With r2SCAN ΔSCF on r2SCAN+rVV10 geometries, we obtain for a C atom (in C9H24HfN3; bonded to 3 H and N; 1.7 Å above the adsorbate-free surface's top heavy atom; one of 2 alike) of the adsorbed product of the step O-H* + Hf(NEtMe)4 → O-Hf(NEtMe)3* + HNEtMe on hydroxylated wurtzite-phase ZnO(10-10) carrying 3.0 terminal and 3.0 bridging OH with 3.0 co-adsorbed H$_{2}$O per nm² (0.75 nm⁻² coverage) (remark: not checked against measurements; the product may have lower forms) a C 1s binding-energy shift relative to gas-phase Hf(NEtMe)4 (C bonded to 3 H and N), averaged over 4 atoms of this kind of -1.24 eV, an initial-state term of the C 1s BE shift, ref. C bonded to 3 H and N in gaseous Hf(NEtMe)4 (average of 4 such atoms) of -0.29 eV and a ΔE$_{FS}$(C 1s) vs. ⟨C(3 H, N)⟩ over 4 atoms in Hf(NEtMe)4(g) of -0.95 eV.
With RPBE ΔSCF on r2SCAN+rVV10 geometries, we obtain for a C atom (in a molecule with no bond to the surface; bonded to 3 H and Al; one of 2 alike) of intact adsorbed AlMe2(OiPr) on H_fcc/Ru(0001) at θ_H = 1 (0.99 nm⁻² coverage) (remark: not checked against measurements; at best metastable, as a reacted form is lower) a C 1s core-level shift vs. C bonded to 3 H and Al in gaseous AlMe2(OiPr) (adsorbate-free surface work function added) of -1.70 eV.
With RPBE ΔSCF on r2SCAN+rVV10 geometries, we obtain for a C atom (in C6H18N3Si; bonded to 3 H and N; C-N 1.45 Å) of reacted SiH(NMe2)3 (split into C6H18N3Si (on Ir) and H (on Ir)) on uncovered (111) face of iridium (0.98 nm⁻² coverage) (remark: not checked against measurements; other products may be lower; the hole is probably overscreened in this small cell) a C 1s CLS (ref.: C bonded to 3 H and N in SiH(NMe2)3 gas, WF of adsorbate-free surface added) of -0.01 eV.
With HSE06 ΔSCF on r2SCAN+rVV10 geometries, we obtain for a C atom (in C2H5O; bonded to 2 H, O and C) of reacted EtOH (split into C2H5O (on Zr) and H (on O)) on bare monoclinic-phase ZrO$_{2}$ (001) substrate (0.93 nm⁻² coverage) (remark: not checked against measurements; the surface is metastable, as it has a lower form; other products may be lower) a C 1s core-level shift (CLS) vs. gas-phase EtOH C bonded to 2 H, O and C of -0.70 eV.
Calculations on a C atom (bonded to 3 H and N, and to Ru of the surface; one of 4 alike) of intact adsorbed Ta(NMe2)5 on clean (110)-oriented RuAl surface (1.00 nm⁻² coverage) with r2SCAN ΔSCF on r2SCAN+rVV10 geometries (remark: not checked against measurements; at best metastable, as a reacted form is lower) yield a C 1s XPS chemical shift vs. C bonded to 3 H and N in gas-phase Ta[N(CH3)2]5 (adsorbate-free surface work function added) of -0.87 eV.
Calculations on a C atom (in a molecule with no bond to the surface; bonded to 3 H and C; C-C 1.50 Å; one of 2 alike) of intact adsorbed (2,4-dimethylpentadienyl)(ethylcyclopentadienyl)ruthenium on amorphous SiO$_{2}$ surface at a coverage of 4.1 OH per nm² (0.69 nm⁻² coverage) with HSE06 ΔSCF on r2SCAN+rVV10 geometries (remark: not checked against measurements; one small patch, and a learned potential made the glass; the surface is metastable, as it has a lower form) yield a core-level C 1s binding-energy shift (relative to C bonded to 3 H and C in gaseous Ru(EtCp)(dmpd), C-C 1.50 Å) of 0.09 eV.
With r2SCAN ΔSCF, we obtain for the C-vacancy pair (CB–VN) in h-BN in P6$_{3}$/mmc (at the measured lattice, charge 0, atom: C with 2 N at 1.38 Å, part of the defect) (remark: such values missed their lab check) a C 1s XPS chemical shift vs. C on the N site (q = -1) of 5.72 eV, a C 1s BE shift due to initial-state effects, relative to the C-on-N defect at q = -1 of 6.01 eV and a final-state contribution to the C 1s core-level shift relative to C on the N site in charge state -1 of -0.29 eV.
With PBEsol ΔSCF on r2SCAN+rVV10 geometries, we obtain for a C atom (in C4H10Ga; bonded to 3 H and C; 3.0 Å above the adsorbate-free surface's top heavy atom) of reacted GaEt3 (split into C4H10Ga (on O) and C2H5 (on Ga)) on pristine β-Ga$_{2}$O$_{3}$(010) (0.73 nm⁻² coverage) (remark: not checked against measurements; the surface is metastable, as it has a lower form; other products may be lower) a C 1s XPS chemical shift vs. C bonded to 3 H and one C in gaseous TEGa of 0.37 eV.
Calculations on a C atom (bonded to H, O and 2 C; C-O 1.44 Å, C-C 1.51 Å; one of 3 alike) of intact adsorbed Ti(OiPr)4 on uncovered (111) face of copper (0.67 nm⁻² coverage) with RPBE ΔSCF on r2SCAN+rVV10 geometries (remark: not checked against measurements) yield a core-level C 1s binding-energy shift (relative to C bonded to H, O and 2 C in gaseous Ti(OiPr)4, after adding the adsorbate-free surface's work function) of -0.62 eV.
Calculations on a C atom (bonded to 3 F and C; one of 2 alike) of intact adsorbed hexafluoroacetylacetone (enol) on amorphous Si$_{2}$N$_{2}$O surface with NH$_{2}$, OH and NH densities of 1.7, 3.4 and 3.4 nm⁻², respectively (0.85 nm⁻² coverage) with HSE06 ΔSCF on r2SCAN+rVV10 geometries (remark: not checked against measurements; one small patch, and a learned potential made the glass; the surface is metastable, as it has a lower form; at best metastable, as a reacted form is lower) yield a core-level C 1s binding-energy shift relative to C bonded to 3 F and C in gaseous Hhfac, a mean over 2 such atoms of -1.56 eV.
With HSE06 ΔSCF on r2SCAN+rVV10 geometries, we obtain for a C atom (bonded to 3 H and Si; one of 2 alike) of intact adsorbed SiMe2(NMe2)2 on bare Si0.5Ge0.5(100), with buckled dimers (p(2×2)) (coverage 0.82 per nm²) (remark: not checked against measurements; one random arrangement of the alloy; at best metastable, as a reacted form is lower) a C 1s core-level shift with respect to C bound to 3 H and Si in gaseous bis(dimethylamino)dimethylsilane of -0.13 eV.
With r2SCAN ΔSCF on r2SCAN+rVV10 geometries, we obtain for a C atom (bonded to 2 H, N and C) of intact adsorbed HNEtMe on clean α-Al$_{2}$O$_{3}$(0001) (0.73 nm⁻² coverage) (remark: not checked against measurements) a core-level C 1s binding-energy shift (relative to C bonded to 2 H, N and C in gaseous HNEtMe) of 0.33 eV, an initial-state part of the C 1s shift (relative to C bonded to 2 H, N and C in gaseous HNEtMe) of 1.23 eV and a final-state (screening) part of the C 1s shift (relative to C bonded to 2 H, N and C in gaseous HNEtMe) of -0.90 eV.
Calculations on a C atom (bonded to 3 H and Al; one of 2 alike) of intact adsorbed AlMe2(OiPr) on (111) surface of TiN with a full NH overlayer where the next nitrogen layer would lie (1.08 nm⁻² coverage) with RPBE ΔSCF on r2SCAN+rVV10 geometries (remark: not checked against measurements; an idealized termination; the hole is probably overscreened in this small cell) yield a C 1s core-level shift vs. C bonded to 3 H and Al in gaseous AlMe2(OiPr) (adsorbate-free surface work function added) of -3.26 eV.
Calculations on a C atom (bonded to 2 H, C and Ga, and to Ta of the surface) of intact adsorbed GaEt3 on structurally distorted (100)-oriented cubic TaN with a bare surface (0.65 nm⁻² coverage) with PBEsol ΔSCF on r2SCAN+rVV10 geometries (remark: not checked against measurements; the thin slab distorts; the surface is metastable, as it has a lower form; the slab is probably too thin, so it may be 0.4 eV off) yield a core-level C 1s binding-energy shift (relative to C bonded to 2 H, C and Ga in gaseous GaEt3, after adding the adsorbate-free surface's work function) of -1.54 eV.
Calculations on a C atom (in C3H9Si; bonded to 3 H and Si; one of 3 alike) of reacted SiMe3Cl (split into C3H9Si (on O) and Cl (with no bond to the surface)) on amorphous Ta2O5 with 4.7 OH per nm² (coverage 0.79 per nm²) with PBEsol ΔSCF on r2SCAN+rVV10 geometries (remark: not checked against measurements; one small patch, and a learned potential made the glass; the surface is metastable, as it has a lower form; other products may be lower) yield a C 1s BE shift referenced to C attached to 3 H and one Si in chlorotrimethylsilane vapor of -1.96 eV.
With HSE06 ΔSCF, we obtain for a C atom (bonded to 4 Si at 1.79 to 1.86 Å; 2.5 Å from the defect's centre; 1.6 Å into the 4H-SiC from the interface at the Si face (0001) of 4H-SiC) at a C dangling bond (backed by three Si, a C adatom over a second-layer C) with N in place of the C (charge -1; spin moment 1 μB; 0.3 Å into the amorphous SiO2 from the interface at the Si face (0001) of 4H-SiC) in a stack of SiO$_{2}$ on 4H-SiC(0001) and (000-1) (remark: atoms' shifts narrowly missed their lab check; one small model of the interface; the mean of any spin-split line; its carriers may lie in a trap of the stack's own; atoms move off their sites) a ΔE$_{B}$(C 1s) relative to the mean E$_{B}$ inside the 4H-SiC without the defect of -1.27 eV.